Simulation summary

cubic Sr$_2$YAsO$_6$ (space group No. 225) by r²SCAN → r2SCAN gap without SOC 4.71 eV
Sr2Sc2O5 (space group P4/mmm) by r2SCAN shifted to the HSE06 gap → refractive index n (λ → ∞) 1.92, ion-clamped dielectric constant 3.69, real refractive index (589 nm) 1.96, static electronic birefringence 0.014, double refraction for 589 nm light 0.015, V-number 35